When a substitutional zirconium dopant in hcp cobalt (P63/mmc) is calculated with RPBE, the m_loc (solute) is -0.4 μB and the defect-induced magnetic moment change ΔM is -4.5 μB.